First-principles data

Formula & Space group & System & Functional & Formation energy [eV atom⁻¹] & measured \\
\hline
rock-salt SnS & Fm-3m & - & r2SCAN+rVV10 & -0.44 & SnS (Pnma): formation enthalpy = -100 kJ/mol (298 K) \\
Na$_2$Hf$_3$N$_4$ & R$\bar{3}$m & - & DFT (r2SCAN) & -1.49 & - \\
Rb15Ag8Tb8CuCl48 & R3 & - & DFT (PBEsol) & -1.81 & - \\
GePBr & Pnma & - & DFT (r2SCAN) & -0.29 & - \\
TaMoTe & P4/nmm & - & optB86b-vdW & -0.08 & - \\
Ag$_8$Ru$_8$O$_{27}$ & Pm & - & DFT (r2SCAN) & -0.73 & - \\
Dy$_2$CF$_2$ & P4/nmm & - & r2SCAN+rVV10 & -2.62 & - \\
beta-HfB$_2$O$_5$ & - & - & DFT (r2SCAN) & -3.04 & - \\
Ba$_6$Zn$_2$Ta$_3$WO$_{18}$ & I4/mmm & - & DFT (r2SCAN) & -2.98 & - \\
Ag$_4$Bi$_2$O$_5$ & Pnna & - & hybrid DFT (HSE06) & -0.53 & - \\
CsLiZn$_{12}$Al$_2$ & Amm2 & - & r2SCAN+rVV10 & -0.03 & - \\
lead(II,IV) oxide & P4$_2$/mbc & - & DFT (r2SCAN) & -1.17 & formation enthalpy = -734.7 kJ/mol (tetragonal, 298 K) \\
Ru3IrHTe8 & P-1 & no spin & DFT (r2SCAN) & -0.23 & - \\
NiTi$_2$Mo$_7$S$_{18}$ & Cm & - & DFT (r2SCAN) & -1.00 & - \\
Li$_2$CaB$_4$C$_4$ & P2/c & - & r2SCAN+rVV10 & -0.41 & - \\
BaOs$_2$Si$_2$ & I4/mmm & - & DFT (r2SCAN) & -0.47 & - \\